First-principles data

monoclinic hafnium oxide, substitutional Nb impurity at the Hf site, charge -1, spin 1, about C1 symmetry, nucleus: Nb with 7 O at 2.11 to 2.28 Å, part of the defect and with the most spin | DD-PBE0 on HSE06 geometries (remark: transition-metal guests' couplings missed their lab check; much of the isotropic part may be the PAW potential's error; the PAW potential put a test molecule's isotropic part far off; the orbital term is left out, and may be large) | ⁹³Nb Fermi contact hyperfine coupling a_iso: -246 MHz
alpha-quartz silica (P3_221), substitutional Nb impurity at the Si site, charge -1, spin 1, about C2 symmetry, nucleus: Nb with 4 O at 1.97 to 2.02 Å, part of the defect and with the most spin | r²SCAN on HSE06 geometries (remark: transition-metal guests' couplings missed their lab check; much of the isotropic part may be the PAW potential's error; the PAW potential put a test molecule's isotropic part far off; the orbital term is left out, and may be large; in a test radical the isotropic part was over 25% off the all-electron value) | ⁹³Nb Fermi contact hyperfine coupling a_iso: 22.6 MHz